r2SCAN run on PtCoO2 [R-3m], delafossite structure, in shear on (0001) along [0-110], other stresses relaxed (remark: run without spin, though a magnetic state lies lower at the highest stress) finished: shortest Pt–O bond length at peak stress among bonds present in the unstrained crystal = 2.16 Å, largest separation of initially neighbouring platinum and oxygen atoms at the highest stress reached = 2.16 Å, shortest Co–O bond length at peak stress among bonds present in the unstrained crystal = 1.82 Å, largest separation of initially neighbouring cobalt and oxygen atoms at the highest stress reached = 1.95 Å
HSE06 run on hexagonal BN, Al_B defect, net spin 0 μB at charge 0 and 1 μB at charge -1 (remark: one charge is never the lowest (negative U); one vibration describes it poorly; from an extrapolated curve; such barriers missed their lab check, and real ones can be far lower) finished: classical activation energy for electron capture at charge 0, from the CC diagram = 0.25 eV, Marcus barrier for electron capture in charge state 0 = 0.23 eV, E_b (Marcus), hole capture, q = -1 = 2.21 eV
r2SCAN+rVV10 run on polar orthorhombic Hf0.5Zr0.5O2(111) thin film (space group Pca2_1) with rhodium (111) top and bottom electrodes shorted together, 6 cation planes thick, ordered alloy, fcc Rh strained to fit the film, abrupt single-domain model, polarization counted from cubic fluorite, with 1/2 F added for each outermost cation at its top interface, polarized away from the top interface, at the interface that the polarization points away from (remark: not checked against measurements) finished: height of the film's outermost O atom relative to its last cation plane = 2.12 Å
HISS run on HfSiO4 [I4_1/amd], Ge_Hf defect, net spin 1 μB at charge +1 and 0 μB at charge 0 (remark: this method missed its lab check) finished: ε(+/0) − E_v = 1.06 eV, E_c − ε(+/0) = 7.14 eV
r2SCAN run on bixbyite In2O3 [Ia-3], nearest-neighbor v_In–Mg_In pair, on the In site with 6 O neighbours at a mean 2.18 Å and the In site with 6 O neighbours at a mean 2.19 Å, net spin 0 μB at charge -2 and 1 μB at charge -3, in a metastable form at charge -2 (remark: one charge is never the lowest (negative U); a lower electronic state was found; the pair isn't bound at some charges; one vibration describes it poorly; such barriers missed their lab check, and real ones can be far lower) finished: classical activation energy for electron capture at charge -2, from the CC diagram = 0.93 eV
G0W0@ωB97X-D3(BJ)//ωB97X-D3(BJ) run on gaseous SiPh(OMe)2, name: dimethoxo(phenyl)silicon (remark: not checked against measurements) finished: binding energy of occupied level 7, counted from the highest, with levels of like energy grouped = 11.4 eV, binding energy of occupied level 8, counted from the highest, with levels of like energy grouped = 11.7 eV, binding energy of occupied level 9, counted from the highest, with levels of like energy grouped = 11.7 eV, binding energy of occupied level 10, counted from the highest, with levels of like energy grouped = 12.0 eV, binding energy of occupied level 11, counted from the highest, with levels of like energy grouped = 12.1 eV, binding energy of occupied level 12, counted from the highest, with levels of like energy grouped = 12.4 eV
r2SCAN+rVV10 run on hydroxylated m-HfO2(-111) with 2.3 terminal and 2.3 bridging OH per nm², reaction O-H* + SiBr4 → O-SiBr3* + HBr (first ligand exchange), 1.31 nm² cell (remark: so low a frequency is only rough) finished: lower bound on the magnitude of the unstable-mode frequency at the transition state = 33 cm^-1
r2SCAN ΔSCF on HSE06 geometries run on HfO2/SiO2 on strained Si0.75Ge0.25(001) lattice-matched in plane to Si, Si atom (bonded to 1 Cl at 2.07 Å, 2 Si at 2.36 to 2.43 Å and 1 Ge at 2.41 Å; bonded to the added Cl; 0.5 Å into the Si0.75Ge0.25 from the Si0.75Ge0.25/SiO2 interface at the channel's upper face) at a Si dangling bond (backed by two Si and one Ge) with added Cl (charge 0; 0.5 Å into the amorphous SiO2 from the Si0.75Ge0.25/SiO2 interface at the channel's upper face) in a stack (remark: atoms' shifts narrowly missed their lab check; one small model of the interface; the alloy is an ordered stand-in; the frozen core made Si's shifts 12% too large in test molecules) finished: Si 2p core-level shift relative to the mean binding energy inside defect-free Si0.75Ge0.25 = 0.95 eV
r2SCAN on HSE06 geometries run on alpha-Al2O3 [R-3c], Cr on Al's site, charge +2, spin 1/2, about C1 symmetry finished: total net spin on aluminum atoms = 0.02 electrons, total net spin on chromium atoms = 1.13 electrons, total net spin on oxygen atoms = -0.15 electrons
r2SCAN+rVV10//rev-vdW-DF2 run on CH3CHI on Ru(0001) at an initial Cp coverage of 1.9 nm⁻², 1.59 nm² cell (remark: the same calculation in rev-vdW-DF2 missed its lab check on clean surfaces; an adsorbed state may be short-lived; the clean surface's cell may differ in width) finished: shift in adsorption energy vs. the clean surface (positive if weaker) = 0.16 eV
HSE06 ΔSCF on r2SCAN+rVV10 geometries run on pristine β-Ga2O3(010), surface Ga atom (bonded to 5 O; 1.6 Å below the adsorbate-free surface's top heavy atom) beside reacted SiH(NMe2)3 (split into C4H12N2Si (on Ga and O), H (on Ga) and C2H6N (on Ga)), coverage 0.73 per nm² (remark: its lab check passed, but had no case like this; the surface is metastable, as it has a lower form; its calibration, in a metal, may not carry over; other products may be lower) finished: Ga 2p3/2 core-level binding energy (CLBE, from the surface's pre-adsorption vacuum level, aligned to one measured peak) = 1123.22 eV
r2SCAN+rVV10 + harmonic transition-state theory on rescaled r2SCAN geometries and vibrations run on Al [Fm-3m], sulfur hopping between interstitial positions, under 1 bar each of H2S and H2, as if the solution stayed dilute and no compound formed (remark: not checked against measurements; the barrier differs much at the rougher settings that chose the path) finished: log10 permeability in atoms/(m·s) at 100 °C = -14.4, log10 permeability in atoms/(m·s) at 400 °C = 0.9, log10 permeability in atoms/(m·s) at 800 °C = 8.2
PBEsol run on PtSi [Pnma], off-center substitutional O at the Si site (remark: not checked against measurements; a lower pair with a displaced host atom isn't counted; the crystal distorts easily, so it may depend on the cell; may depend on the cell's size; only metastable, as the same atoms are lower as a pair) finished: defect formation energy relative to the lowest-energy O site at the Pt-rich limit where a native defect becomes spontaneous = 1.28 eV, defect formation energy relative to the lowest-energy O site at the Si-rich limit where a native defect becomes spontaneous = 3.20 eV, formation energy relative to the most stable O site, at the midpoint of the chemical potential range = 2.24 eV
LAK on r2SCAN geometries run on a-Ga-Zn-O (cation ratio Ga:Zn = 1:5), Zn atom (neighbours O at 1.90, 1.92, 1.92 and 2.03 Å; nearest metal Zn at 2.88 Å; 2.3 Å from the defect) at interstitial H (charge +1; as a hydroxyl; nearest metals Zn at 2.3 Å, Zn at 2.3 Å, Zn at 2.4 Å, Zn at 2.6 Å and Zn at 2.9 Å) (remark: such values missed their lab check; a learned potential made the glass) finished: zinc-67 quadrupolar coupling C_Q = 22.9 MHz, η_Q = 0.50
r2SCAN run on rocksalt MgO, nearest-neighbor Ti_Mg–B_Mg pair, charge +3, Cs symmetry, local vibrational mode: the highest of 4 (remark: its lab check passed, but had no case like this) finished: ¹¹B→¹⁰B isotope shift of the harmonic frequency for the defect's B atom = 42.2 cm^-1
r2SCAN run on As_Al defect near the Al2O3/In0.5Ga0.5As(001) interface with cation termination, 1.5 Å into the amorphous Al2O3 from interface 1, the upper cation-terminated (001) face of In0.5Ga0.5As against Al2O3, at a site bonded to 4 O, Fermi level at the VBM of In0.5Ga0.5As, against grey As and fcc Al (remark: one site in one model; not checked against measurements) finished: defect formation energy E_f for q = 0 = 4.13 eV